(1 1 0)-oriented intermetallic Ta2WCu surface [P4/mmm, No. 123], 9.2 Å thick | r²SCAN | specific surface energy 2.63 J m⁻²
CsMnBr3 [P63/mmc] | PBEsol+DMFT (remark: not the ground state) | calculated energy gap 4.38 eV